rhombohedral LAO, interstitial Ta (Ta_i); HSE (remark: a lower state may be missing; the guest may have taken a host atom's site; an unsure finite-size correction; this method missed its lab check on levels); spectral width of the emission at T = 300 K (h⁺ capture, initial q = +4) 0.60 eV
ordered In0.25Al0.75As (P-43m), Li dopant on an In site (Li_In), an ordered alloy; HSE (remark: not converged with the cell's size; may be too deep); emission bandwidth at 300 K for electron capture by a center of charge -1 0.37 eV
GaAl7N8 (Cm), K on Al's site, an ordered alloy, on the 2a site with 4 N neighbours at a mean 1.90 Å; HSE (remark: a lower state may be missing); emission bandwidth at 300 K for electron capture by a center of charge -1 0.63 eV
ordered Sc0.125Al0.875N (Cm), Cd dopant on a Sc site (Cd_Sc), an ordered alloy; HSE (remark: not checked against measurements); emission bandwidth at 300 K for electron capture by a center of charge 0 0.53 eV
YAG (YAG), Co dopant on an Y site (Co_Y); HSE (remark: this method missed its lab check on levels); emission bandwidth at 300 K for electron capture by a center of charge 0 0.70 eV
ordered Mg0.125Zn0.875Se (F-43m), K dopant on a Mg site (K_Mg), an ordered alloy; HSE (remark: a charge may not be stable; not checked against measurements); emission bandwidth at 300 K for electron capture by a center of charge 0 0.29 eV
ordered Mg0.5Zn0.5O (Pmc21), Ru dopant on a Mg site (Ru_Mg), an ordered alloy; HSE; spectral width of the emission at T = 300 K (h⁺ capture, initial q = 0) 0.62 eV
ordered Ga0.875Al0.125As (F-43m), Ba dopant on an Al site (Ba_Al), an ordered alloy; DD-RSH-CAM (remark: this method missed its lab check on levels); emission bandwidth at 300 K for electron capture by a center of charge 0 0.34 eV